* Cu (space group Fm-3m), step along [1-10] on the (110) surface, unreconstructed, one layer high, from the vicinal (5 5 -1) surface with terraces 8.9 Å wide, mean over the Cu atoms with 7 neighbours within 3.03 Å: DFT-PBEsol displacement Δz from the ideal bulk site along the outward normal of the vicinal surface -0.12 Å, mean bond-length relaxation (d − d$_{bulk}$)/d$_{bulk}$ -1.9 %, mean energy of the filled d states (E$_F$ set to zero) -2.42 eV
* TaP (space group I41md), free-standing 2.28 nm thick (001) film, 16 atomic layers, unlike faces with the top one Ta-terminated, 300 K, current along the more conductive in-plane <100> axis, by projection on atomic spheres: DFT-r2SCAN (remark: magnetic here, unlike the bulk, perhaps spuriously; functionals differ widely on its moments) G$_{layer}$/G$_{total}$ (ballistic, layer 1 from the top, Ta) 29.7 %, G$_{layer}$/G$_{total}$ (ballistic, layer 2 from the top, P) 1.2 %, G$_{layer}$/G$_{total}$ (ballistic, layer 3 from the top, Ta) 13.1 %, G$_{layer}$/G$_{total}$ (ballistic, layer 4 from the top, P) 0.9 %, G$_{layer}$/G$_{total}$ (ballistic, layer 5 from the top, Ta) 8.4 %, G$_{layer}$/G$_{total}$ (ballistic, layer 6 from the top, P) 0.6 %
* clean TiN(100), bis(cyclopentadienyl)ruthenium adsorbed on a full inhibitor layer of bis(dimethylamino)dimethylsilane (bound by SiMe2(NMe2)2 → SiC4H12N* + C2H6N*; 1.1 per nm²), 1.78 nm² of surface per supercell: transition-state theory on r²SCAN+rVV10 (remark: not checked against measurements; its electronic state is in doubt; with estimated vibrations) Arrhenius activation energy for molecular desorption (250 °C) 0.53 eV, log10 of the desorption prefactor of the molecularly adsorbed species in s⁻¹ at 250 °C 16.3, log10 k$_{des}$ (k$_{des}$ in s⁻¹) for desorption of the intact molecule at 150 °C 10.0, log10 k$_{des}$ (k$_{des}$ in s⁻¹) for desorption of the intact molecule at 250 °C 11.2, log10 k$_{des}$ (k$_{des}$ in s⁻¹) for desorption of the intact molecule at 350 °C 12.0
* w-AlN, As dopant on an Al site (AsAl), charge -3, spin 1/2, about C1 symmetry, nucleus: N with 3 Al at 1.79 to 1.81 Å, 2.57 Å from the atom with the most spin: DFT-HSE06 (remark: this charge is never the stable one) isotropic ¹⁴N hfcc 42.7 MHz, dipolar hyperfine coupling T of ¹⁴N (A∥ = A$_{iso}$ + 2T) 8.55 MHz, ¹⁴N nuclear quadrupole coupling constant -0.23 MHz, EFG asymmetry (V$_{xx}$ − V$_{yy}$)/V$_{zz}$ 0.81, Voronoi atomic spin population ρ 0.175 electrons, N$_s$↑ − N$_s$↓ in the atom's PAW sphere 0.016 electrons
* the reaction SiHOC(CH3)(CHC(CH3)(O))* → acac* + SiH* on Si-terminated IrSi(011) (axes b < a < c), acac: acetylacetonate: RPBE//rev-vdW-DF2 (remark: a much lower path may exist) E$_a$ from the adsorbed reactant 1.10 eV
* gaseous Mo(NH2), name: amidomolybdenum: ωB97M-V//ωB97X-D3(BJ) (remark: not checked against measurements) VDE of the anion 0.63 eV
* MoO(N(CH$_3$)$_2$)* → Mo(N(CH$_3$)$_2$)* + O* on Mo(110): rev-vdW-DF2 (remark: this method puts whole depositions too far uphill) energy change of the surface reaction, each species adsorbed on its own 0.05 eV
* interstitial H$_2$ in an amorphous In–Ga–Zn oxide with atomic ratio In:Ga:Zn = 1:2:1, E$_F$ at the conduction band minimum, H$_2$ gas reservoir, average for sites adjoining voids: DD-PBE0 (remark: a learned potential made the glass; not checked against measurements) formation energy of molecular H$_2$ (q = 0) 0.19 eV
* α-GeTe (space group R3m), Co on Ge's site: DD-RSH-CAM nearest-neighbour Co–Te distance, charge state 0 2.77 Å, magnitude of the Co displacement from its lattice site for defect charge 0 0.04 Å
* homoepitaxial Rh cluster of 4 atoms on Rh(111), unreacted adsorbed state: DFT-PBEsol (remark: the same calculation in r2SCAN+rVV10 missed its lab check; its magnetic state differs between methods) energy of the heaped or upright form less the flat-lying form 1.06 eV
* amorphous oxide of In and Ga in the atomic ratio 1:1, O atom (bonded to 2 In and 1 Ga; 3.87 Å from the defect) at interstitial H (charge -1; as a hydroxyl; nearest metals In at 2.6 Å, In at 2.7 Å, Ga at 2.8 Å, In at 2.8 Å and In at 3.0 Å): LAK on r²SCAN geometries (remark: such values missed their lab check; a learned potential made the glass; the structure isn't a minimum in HSE06; metals trap two of the electrons, and in HSE06 such forms are almost never as stable as charge +1; includes a lasting rearrangement of the glass) ¹⁷O NMR quadrupolar coupling parameter C_Q 4.31 MHz
* amorphous SiO$_2$ with 4.1 OH/nm², HfCl4 adsorbed on a full inhibitor layer of (dimethylamino)trimethylsilane (bound by SiMe3(NMe2) + H* → SiC3H9* + C2H7N; 2.8 per nm²), 1.45 nm² of surface per supercell: optB88-vdW//r²SCAN+rVV10 (remark: not checked against measurements; one patch of a glass that a learned potential made; the slab has a lower form) molecular E$_{ads}$, negative for exothermic adsorption -0.66 eV
* thermal ABC-type ALD of IrAl (A = Ir(CH$_2$CHCH$_2$)(CO)$_3$, B = Al(CH$_3$)$_2$Cl, C = H$_2$) on Al/Ir-terminated IrAl(110), doses: 10 Pa for 2 s then 100 Pa for 10 s then 100 Pa for 10 s, with 5 s purges: a mean-field microkinetic model on r²SCAN+rVV10//rev-vdW-DF2 (worse than guessing on published processes) (remark: this model missed its lab check; growth from the precursor alone may be false; the model has no sink for the precursor's carbon, so any that stays limits growth) bottom of the ALD process temperature window, scan of 50–400 °C 200 °C
* KNbO$_3$ perovskite, (001)-oriented film under +1% biaxial strain, Amm2 phase, pseudocubic axes with a ≤ b: DFT-PBEsol (remark: not checked against measurements; the cell is polar, so this may be a frozen ferroelectric's response) point-charge polarization with formal ionic charges 27.1 μC cm⁻²
* gaseous MnOCl, name: chlorooxomanganese: ωB97M-V//ωB97X-D3(BJ) (remark: spin-contaminated) ground-state 2S + 1 value 5
* gas-phase reaction CHF3 → CF3 + H: a collision-limit estimate on ωB97M-V//PBE0-D3(BJ) (remark: not checked against measurements) log10 of the upper-bound first-order rate constant (s⁻¹) in the high-pressure limit at 200 °C -32.3, log10 of the upper-bound first-order rate constant (s⁻¹) in the high-pressure limit at 300 °C -23.7, log10 of the upper-bound first-order rate constant (s⁻¹) in the high-pressure limit at 400 °C -17.6
* ZrO2 (space group Pca21), As on O's site, on the 4a site with 3 Zr + 1 O neighbours at a mean 2.23 Å: DD-RSH-CAM (remark: this method missed its lab check) ε(+3/+1) − E$_v$ 3.33 eV, E$_c$ − ε(+3/+1) 3.14 eV, ε(+1/-1) − E$_v$ 3.90 eV, E$_c$ − ε(+1/-1) 2.56 eV
* free pair of neutral hydrogen and lithium atoms, lowest state found, referenced to the free atoms: scalar-relativistic MP2 (remark: not checked against measurements) E$_{int}$ at R = 0.5 Å 18.89 eV, E$_{int}$ at R = 0.6 Å 12.04 eV, E$_{int}$ at R = 0.7 Å 7.353 eV, E$_{int}$ at R = 0.8 Å 4.099 eV, E$_{int}$ at R = 0.9 Å 1.846 eV, E$_{int}$ at R = 1 Å 0.299 eV
* corundum (Al$_2$O$_3$), interstitial H (H$_{i}$), chemical potentials referenced to the elemental phases: rev-vdW-DF2 with HSE06 band edges (remark: not checked against measurements) defect formation energy E^f for a mid-gap Fermi level 1.81 eV, thermodynamically stable charge state at E$_F$ = E$_{VBM}$ + E$_g$/2 1 e
* formation of [Si(C$_4$H$_3$O$_6$)(OH)$_3$]²⁻(aq) and H⁺(aq) from [Si(C$_4$H$_4$O$_6$)(OH)$_3$]⁻(aq), ligand, in any protonation state: L-tartrate: DLPNO-CCSD(T)/CBS//B3LYP-D4 plus ωB97M-V/SMD solvation with no outer waters and a literature proton hydration energy (remark: the same calculation in ωB97M-V/SMD missed its lab check; the method's mean absolute error on like measurements is 4.4 log units) acid dissociation exponent at 25 °C 5.2
* amorphous HfO$_2$ with 6.7 OH/nm², reaction O-H* + HfCp(NMe2)3 → O-Hf(C5H5)(NMe2)2* + HNMe2 (HfCp(NMe2)3 = (cyclopentadienyl)tris(dimethylamido)hafnium) at a full inhibitor layer of (dimethylamino)trimethylsilane (bound by SiMe3(NMe2) + H* → SiC3H9* + C2H7N; 2.5 per nm²), 1.19 nm² of surface per supercell: ωB97M-V//r²SCAN+rVV10 (remark: not checked against measurements; a surface atom is drawn up, over an unknown barrier; one patch of a glass that a learned potential made; other bonds change too; the separated products may be too high) reaction energy including product desorption, relative to the separated reactants 0.06 eV
* orthorhombic antipolar polymorph of Hf$_{0.5}$Zr$_{0.5}$O$_2$ with Pbca symmetry, polar-phase (001) in-plane lattice, ε$_∥$ = +1%, this phase in its lowest-energy epitaxial orientation, single quasirandom Hf$_{16}$Zr$_{16}$O$_{64}$ supercell: r²SCAN+rVV10 (remark: not checked against measurements) ΔE relative to the polar Pca2_1 film -19.2 meV per formula unit
* bond-breaking step that turns adsorbed CoH(PF$_3$)$_4$ into adsorbed Co(PF$_3$)$_4$ plus hydrogen adatom on Al/Co-terminated CoAl(110): harmonic transition-state theory on r²SCAN+rVV10//rev-vdW-DF2 (remark: the same calculation in rev-vdW-DF2 missed its lab check on barriers; the slab's lower magnetic state isn't used) decadic logarithm of the forward rate coefficient in s⁻¹ at 200 °C 10.3, decadic logarithm of the forward rate coefficient in s⁻¹ at 300 °C 10.9, decadic logarithm of the forward rate coefficient in s⁻¹ at 400 °C 11.2, log10 of the reverse reaction rate per site in s⁻¹ at unit coverages and 300 °C -7.0, log10 of the reaction probability per incident gas molecule at 300 °C -1.7
* amorphous In-Zn oxide (In:Zn = 1:1), O atom (neighbours In at 2.06 Å (which has 5 O), In at 2.14 Å (5 O), In at 2.19 Å (6 O); 3.16 Å from the defect) at an O vacancy (charge 0; the missing O was bonded to 3 In and 1 Zn; nearest metals In at 2.0 Å, In at 2.4 Å, Zn at 2.6 Å, In at 2.8 Å and Zn at 3.4 Å), 1 eV broadening, energy scale calibrated to ZnO's measured peak: r²SCAN with a full core hole (remark: such values missed their lab check; a learned potential made the glass) O K-edge absorption onset at a cross section of 0.25 Mb 530.77 eV, absorption-weighted mean photon energy ⟨E⟩ at the O K edge from 528 to 548 eV 537.92 eV, E$_{peak}$ (O K-edge XAS, peak 1 of 2) 533.8 eV, photon energy of O K-edge absorption peak 2 of 2 537.8 eV
* gaseous RuOF3: PBE0-D3(BJ) Ru-F coordination bond length, from central Ru to ligand F 1.845 Å, Ru-O coordination bond length, from central Ru to ligand O 1.616 Å, IAO atomic charge at the Ru centre 1.84 e, Bader charge of the central Ru atom 2.20 e
* gaseous HfCl(OEt), name: chloro(ethoxo)hafnium: ωB97X-D3(BJ) Hf–Cl distance 2.349 Å, Hf–O distance 1.884 Å, Cl–Hf–O valence angle 153 °
* *W(C$_2$H$_5$)F$_3$ → *W(C$_2$H$_5$)F$_2$ + *F over W(110): rev-vdW-DF2 (remark: this method missed its lab check) E$_a$ from the adsorbed reactant 0.72 eV
* GaAs (space group F$\bar{4}$3m), vacant As site at the As-core 90° Shockley partial dislocation, Burgers vector 1/6⟨112⟩, line along ⟨110⟩, glide plane (111), core structure: glide set, with the double-period reconstruction, one defect per 16.0 Å of line: HSE06 on r²SCAN geometries (remark: not checked against measurements; a neighbour fills the vacancy at the core or in the bulk) thermodynamically stable defect charge state at the core, midgap Fermi level -1 e, most stable charge state in the bulk with the Fermi level at mid-gap 1 e, charge transition level ε(+3/+1) in the bulk, relative to the VBM 0.08 eV, charge transition level ε(+1/-1) in the bulk, relative to the VBM 0.80 eV, charge transition level ε(-1/-3) in the bulk, relative to the VBM 1.13 eV
* Si-C cleavage by F⁻(aq) in Si(CH$_2$SiH$_3$)$_2$F-CH$_2$SiH$_3$ (cluster model for SiC or SiCO), microsolvated by 3 extra waters, 1 mol/L etchant, associative route: r²SCAN-D4/SMD//B3LYP-D4 (remark: this method missed its lab check) Gibbs free energy barrier at 25 °C (largest rise from the reactants or any preceding minimum) 150.6 kJ/mol, lg(k/s⁻¹) per bond from Eyring theory at 25 °C and c(etchant) = 1 mol/L -13.6
* antipolar o-ZrO$_2$ (Pbca) with Ti substituted at 6.25% of the cation sites, polar-phase (111) in-plane lattice, ε$_∥$ = +2%, this phase in its lowest-energy epitaxial orientation, single quasirandom Zr$_{30}$Ti$_2$O$_{64}$ supercell: r²SCAN+rVV10 effective coordination of Ti atoms 6.0, average bond distance of Ti to its bonded neighbors 2.047 Å, effective coordination of Zr atoms 6.8, average bond distance of Zr to its bonded neighbors 2.162 Å, effective coordination of O atoms 3.4, average bond distance of O to its bonded neighbors 2.151 Å
* Zr2PdSb3 (space group P-4m2), r2SCAN structure: LAK + Boltzmann transport with a constant relaxation time (remark: the same calculation in r2SCAN missed its lab check on Hall coefficients for a constant mean free path; a component's sign depends on the scattering that is assumed; so anisotropic that a polycrystal's value can lie far from the mean) 295 K ordinary Hall coeff. (low field, B along a, − for electrons, + for holes) 7.88 ×10⁻¹⁰ m³/C, ordinary Hall coefficient R$_0$ in the low-field limit (T = 295 K, H ∥ c, negative for electrons) -0.308 ×10⁻¹⁰ m³/C, directional mean of the ordinary Hall coefficient for ω$_{cτ}$ ≪ 1 at 295 K (R$_H$ < 0 for electrons) 5.15 ×10⁻¹⁰ m³/C
* bare (0001)-oriented Co, band of the scissor of CH2 bonded to C and S (one mode per cell) at the reacting site after the step EtSH → SEt* + H* (EtSH dissociates at a bond to H), computational cell 0.8 nm² in area: r²SCAN+rVV10 (remark: such values missed their lab check in r2SCAN+rVV10; the product may have lower forms) ω$_{harm}$ 1447 cm^-1